Simulation summary

trigonal titanium ruthenium molybdenum nitride TiRu<sub>2</sub>MoN<sub>4</sub> in P-3m1, P = 9 GPa
functional: DFT-r2SCAN
a-axis length: 2.856 Å
c: 10.96 Å
ρ<sub>calc</sub>: 8.620 g/cm^3
average distance from each atom to its closest neighbor: 2.105 Å
shortest Mo nearest-neighbour distance: 2.135 Å
longest Mo–neighbour distance in the first coordination sphere: 2.135 Å

tetragonal Ti<sub>5</sub>Ru<sub>3</sub> intermetallic in P4/mmm
functional: TM
DOS within ~0.2 eV of E<sub>F</sub>: 0.728 states/eV per atom

Ta5Nb4 in Fmmm, -2.25% uniaxial strain along [010]
functional: DFT-HSE06
average volume per atom: 17.9 Å3/atom

rhombohedral cadmium telluride CdTe in R-3m
functional: PET-OMAD-S+D3(BJ) (machine-learned potential)
bulk elastic modulus: 41 GPa
measured: CdTe (zincblende, F-43m): bulk modulus = 42 GPa

hcp Pd
functional: DFT-r2SCAN
DOS within ~0.2 eV of E<sub>F</sub>: 2.296 states/eV per atom
average Fermi velocity: 2.542 10⁵ m/s

orthorhombic Y<sub>4</sub>Sb<sub>3</sub>Bi in Cmmm
functional: DFT-HSE06
DOS within ~0.4 eV of E<sub>F</sub>: 0.088 states/eV per atom

rhombohedral beryllium mercury zinc selenide Be<sub>2</sub>HgZn<sub>2</sub>Se<sub>5</sub> in R3m, ε_[11-20] = +1.5%, uniaxial
functional: EV93
electron band mass: 0.18 m0

tetragonal Sr<sub>2</sub>Pd<sub>4</sub>As<sub>3</sub>Pb in P-4m2, -0.75% (110) biaxial strain
functional: DFT-PBEsol
DOS within ~0.2 eV of E<sub>F</sub>: 0.552 states/eV per atom
average in-plane normal stress (+ tensile, − compressive): -0.864 GPa